Calculated properties

Formula  Symmetry  System  Method  Energy of substitution [eV]
SrPd2As2  P2/m  Pt substituting for Pd, 1 in 12  PBE  0.2